Calculated properties

compound, symmetry, functional, remark, formation energy [eV/atom]
HgKO, "C2/m, no. 12", DFT (PBEsol), -, -0.77
LiVIrAl, F-43m, r2SCAN meta-GGA, -, -0.67
AlFe5Si4, "P4/mmm, no. 123", DFT (PBEsol), -, -0.63
HfS3Se3Sn2, "R3, no. 146", HSE06 hybrid DFT, doubtful: it includes the strain energy of another functional's geometry, -0.75
Cs2PbTe2, "Ibam, no. 72", DFT (PBEsol), -, -0.78
Ca2Sc3Se6, "C2/m, no. 12", HSE06 hybrid DFT, -, -2.03
Na2InH5, P4/mmm, N12, -, 0.25
N2Zr3, "R-3c, no. 167", MACE-MPA-0 (machine-learned potential), -, -1.46
Ag4O4S4SbY3, "I4mm, no. 107", r2SCAN meta-GGA, -, -1.82
Cu2TlAlSe4, I-42m, DFT (PBEsol), -, -0.40
CaLaGaSi, Amm2, PET-OMat-S (machine-learned potential), -, -0.61
Ga2Ru2Sr, "I4/mmm, no. 139", PBEsol+SOC, doubtful: it includes the strain energy of another functional's geometry, -0.15
MgPb2SnS4, C2/m, DFT (PBEsol), -, -0.73
strontium tetrasulfide (SrS4), "C2/c, no. 15", r2SCAN meta-GGA, doubtful: it includes the strain energy of another functional's geometry, -0.76
Ga2K2O2STe, "Pmm2, no. 25", DFT (PBEsol), -, -1.12
Ba8LaO10Y, "P4, no. 75", MACE-MPA-0 (machine-learned potential), -, -2.72
BaMgLaTaO6, F-43m, r2SCAN meta-GGA, -, -3.38
Fe3Ti2W, "P4/mmm, no. 123", vdW-DF-cx, doubtful: it includes the strain energy of another functional's geometry, -0.24
PTi2, "Pnma, no. 62", PET-OMat-S (machine-learned potential), -, -1.10
Fe6Mn5Si, "Immm, no. 71", DFT (PBEsol), -, -0.06
CuOY3, "P4/mbm, no. 127", DFT (PBEsol), -, -1.26
Co2Ni9Rh, "P4/mmm, no. 123", MACE-MPA-0 (machine-learned potential), -, 0.02
Rb2Sb2Se3Te, "P1, no. 1", PBEsol+D3(BJ), doubtful: it includes the strain energy of another functional's geometry, -0.54
MoS3Se5W3, "P3m1, no. 156", HSE06+D3(BJ), doubtful: it includes the strain energy of another functional's geometry, -0.76